a-InGaZnO$_{4}$, Ga atom (neighbours O at 1.88, 1.89, 1.95, 1.99 and 2.09 Å; nearest metal Zn at 3.08 Å; 2.48 Å from the defect) at interstitial H (charge +1; as a hydroxyl; nearest metals Ga at 2.4 Å, Ga at 2.5 Å, Zn at 2.7 Å, Ga at 3.0 Å and Ga at 3.1 Å) by r²SCAN (remark: such values missed their lab check; a learned potential made the glass) → ⁷¹Ga quadrupole coupling constant (C_Q) -17.7 MHz, electric-field-gradient (EFG) asymmetry η 0.58
a-SiO$_{2}$ (4.1 OH/nm²), Hf atom (in C12H14Hf; bonded to 10 C, and to 2 O of the surface) of the adsorbed product of the step O-H* + O-Hf(MeCp)2(OMe)* → (O)2Hf(MeCp)2* + MeOH (earlier: Hf(MeCp)2Me(OMe) binds at O-H and loses Me as CH4), areal coverage of 0.69 per square nanometer by HSE06 ΔSCF on r²SCAN+rVV10 geometries (remark: its lab check passed, but had no case like this; one small patch, and a learned potential made the glass; the surface is metastable, as it has a lower form; its calibration, in a metal, may not carry over; the product may have lower forms; less sure for a transition metal in a compound) → Hf 4f7/2 core ionization energy (relative to the vacuum level of the surface with no adsorbate, calibrated using one experimental peak) 21.87 eV
the reaction Ru(CH3C(CH)C(CH2)CH3)* → Ru* + CH3C(CH)C(CH2)CH3* on Ru(0001) by harmonic transition-state theory on RPBE//rev-vdW-DF2 → 200 °C forward rate constant, log10(k/s⁻¹) 7.5, 300 °C forward rate constant, log10(k/s⁻¹) 8.3, 400 °C forward rate constant, log10(k/s⁻¹) 9.0, log10 of the reverse reaction rate per site in s⁻¹ at unit coverages and 300 °C 7.0